r2SCAN gives V5Rh3 (space group P-4m2, No. 115) a crystallographic density Dx of 8.70 g/cm³, a formation energy with respect to competing phases of 33 meV atom⁻¹, an E_coh per atom of 5.33 eV per atom and a DOS at the Fermi level of 1.03 per eV per atom.
r2SCAN gives Ba2GaO3 (space group P-31m) a crystallographic density Dx of 5.87 g/cm³, a formation energy with respect to competing phases of 150 meV atom⁻¹ and an E_coh per atom of 4.97 eV per atom.
r2SCAN gives Cs3Ag2AuBi2 (space group C2/m, No. 12) a crystallographic density Dx of 6.58 g/cm³, a formation energy with respect to competing phases of 14 meV atom⁻¹ and an E_coh per atom of 2.36 eV per atom.
r2SCAN predicts that BeB2O4 (space group Pna21) has a crystallographic density Dx of 3.18 g/cm³.
r2SCAN+rVV10 predicts that Cu2ZnSnO4 (space group P21, No. 4) has a crystallographic density Dx of 6.34 g/cm³, a formation energy with respect to competing phases of 68 meV atom⁻¹ and an E_coh per atom of 4.38 eV per atom.
r2SCAN+U gives Li5Mn7O16 (space group P2/m, No. 10) a crystallographic density Dx of 4.13 g/cm³ and a formation energy with respect to competing phases of 20 meV atom⁻¹.
r2SCAN+rVV10 gives CrMo5Te8 (space group P1) a crystallographic density Dx of 7.17 g/cm³, a formation energy with respect to competing phases of 56 meV atom⁻¹, an E_coh per atom of 4.10 eV per atom and a DOS at the Fermi level of 0.26 per eV per atom.
r2SCAN+rVV10 predicts that Ni3GeS5 (space group P21, No. 4) has a crystallographic density Dx of 4.48 g/cm³, a formation energy with respect to competing phases of 52 meV atom⁻¹ and an E_coh per atom of 4.22 eV per atom.
r2SCAN gives lithia (space group P63/mmc, No. 194) a crystallographic density Dx of 2.17 g/cm³, a formation energy with respect to competing phases of 192 meV atom⁻¹ and an E_coh per atom of 3.79 eV per atom. In experiments on Li2O (CaF2 type, Fm-3m), the density is 2.013 g/cm³. In experiments on Li2O (Fm-3m), the cohesive energy is 4.16 eV per atom.
r2SCAN+rVV10 gives CuHgPCl (space group C2/m, No. 12) a crystallographic density Dx of 6.04 g/cm³ and an E_coh per atom of 2.78 eV per atom.
r2SCAN+rVV10 gives PdIn2GeTe5 (space group P3m1, No. 156) a crystallographic density Dx of 6.40 g/cm³, a formation energy with respect to competing phases of 76 meV atom⁻¹, an E_coh per atom of 3.21 eV per atom and a DOS at the Fermi level of 0.12 per eV per atom.
r2SCAN predicts that Ba2Zn3Se5 (space group Cmc21) has a crystallographic density Dx of 4.92 g/cm³ and an E_coh per atom of 3.48 eV per atom.